First-principles data

| Crystal | System | Functional | Remark | Solute segregation energy to the lowest-energy site from a substitutional site in bulk Cu (negative if bound) [eV] |
|---|---|---|---|---|
| Ta at the Σ7(111) twist GB in fcc Cu | Γ = 1/1.16 atoms/nm² | r2SCAN | this method missed its lab check | -0.34 |